DFT results

Compound & Symmetry & System & Functional & Remark & Quadrupole coupling eQVzz/h of ²⁷Al [MHz] & Net spin on the atom (in its Voronoi cell) [electrons] \\
\hline
wurtzite AlN & P63mc & C on N's site next to Zr on Al's site, charge +1, spin 1/2, about C3v symmetry, nucleus: Al with 4 N at 1.88 to 1.96 Å, 7.04 Å from the atom with the most spin & PBEsol on HSE06 geometries & - & 5.26 & 0.002 \\
sapphire (Al$_{2}$O$_{3}$) & - & pair made of a gallium-on-aluminum substitution and an interstitial copper atom, charge +3, spin 1, about C1 symmetry, nucleus: Al with 6 O at 1.80 to 1.99 Å and 1 Cu at 2.28 Å, 2.28 Å from the atom with the most spin & PBEsol on HSE06 geometries & - & -1.02 & -0.004 \\
monoclinic HfO2 & P21/c & Al on Hf's site next to Ti on Hf's site, charge 0, spin 1/2, about C1 symmetry, nucleus: Al with 6 O at 1.85 to 2.10 Å, part of the defect, 2.1 Å from the atom with the most spin & r2SCAN on HSE06 geometries & a lower, rearranged state exists & 6.05 & -0.008 \\
bixbyite In$_{2}$O$_{3}$ & - & pair made of an aluminum-on-indium substitution and a molybdenum-on-indium substitution, charge +2, spin 1/2, on the In site with 6 O at a mean 2.18 Å and the In site with 6 O at a mean 2.19 Å, about C1 symmetry, nucleus: Al with 5 O at 1.83 to 1.97 Å, part of the defect, 3.53 Å from the atom with the most spin & PBEsol on HSE06 geometries & - & 5.71 & 0.001 \\